Task: estimate the GLLB-SC result for β-lithium metagallate.
Answer: hole mass (harmonic mean over directions) 1.313 m_e

Task: estimate the revPBE+D3(BJ) result for copper indium gallium oxide (Cu2InGaO4) (P2/m) (remark: doubtful: the gap is so narrow that the bands may be inverted).
Answer: hole mass (harmonic mean over directions) 1.108 m_e

Task: estimate the GGA-PBEsol result for rubidium potassium platinum iodide (RbKPtI6) (F-43m) (uniaxial strain ∥ [111]: +1.5%) (remark: doubtful: the gap is so narrow that the bands may be inverted).
Answer: hole mass (harmonic mean over directions) 0.731 m_e

Q: What does GGA-PBEsol give for AlPb2NbO6 (Pmm2) (on the lattice of ScPb2NbO6)?
A: The hole mass (harmonic mean over directions) is 0.642 m_e.

Q: What does TPSS give for Sn4SSe7 (C2)?
A: The hole mass (harmonic mean over directions) is 0.516 m_e.

Q: What does GGA-PBE give for B2NP (P3m1)?
A: The hole mass (harmonic mean over directions) is 0.327 m_e, the shear modulus (Hill average) is 185.0 GPa, the Young's modulus (Hill average) is 430.8 GPa, the elastic constant C11 is 443.6 GPa and the elastic constant C12 is 94.83 GPa.

Q: What does PBE+D3 give for Ga3P2As (P3m1) (-0.8% biaxial strain in the (0001) plane)?
A: The hole mass (harmonic mean over directions) is 0.183 m_e.

Task: estimate the GGA-PBE result for Sn2Pt2S7Se (Cm) (-3% uniaxial strain along [010]).
Answer: hole mass (harmonic mean over directions) 0.651 m_e, energy relative to the unstrained cell 5.498 meV/atom and uniaxial stress, positive in tension -2.506 GPa

Task: estimate the GGA-PBEsol result for gallium aluminum nitride (Ga3Al5N8) (Cm) (-1% isotropic strain within the (001) plane).
Answer: hole mass (harmonic mean over directions) 0.636 m_e, energy relative to the unstrained cell 2.742 meV/atom and mean in-plane stress, positive in tension -3.981 GPa

Q: What does r²SCAN give for magnesium cadmium zinc telluride (Mg3CdZn2Te6) (P3m1)?
A: The hole mass (harmonic mean over directions) is 0.404 m_e.

Q: What does rev-vdW-DF2 give for Ge2Sb2S5 (P-3m1)?
A: The hole mass (harmonic mean over directions) is 0.356 m_e.

Q: What does PBE+D3(BJ) give for Ga2TeSe (P-6m2) (-2.4% uniaxial strain along [11-20])?
A: The hole mass (harmonic mean over directions) is 0.132 m_e, the energy relative to the unstrained cell is 4.032 meV/atom and the uniaxial stress, positive in tension is -1.925 GPa.

Task: estimate the GLLB-SC result for Ta3VO10 (Pm).
Answer: hole mass (harmonic mean over directions) 3.593 m_e

Q: What does r²SCAN give for scandium orthotantalate (Cmmm)?
A: The hole mass (harmonic mean over directions) is 2.076 m_e.

Task: estimate the GGA-PBE result for tantalum niobium vanadium oxide (Ta2NbVO10) (Pm) (-2.4% isotropic strain within the (001) plane).
Answer: hole mass (harmonic mean over directions) 2.793 m_e, energy relative to the unstrained cell 13.19 meV/atom and mean in-plane stress, positive in tension -6.635 GPa

Task: estimate the GGA-PBEsol result for Na4SSe (P4/mmm) (remark: doubtful).
Answer: hole mass (harmonic mean over directions) 0.825 m_e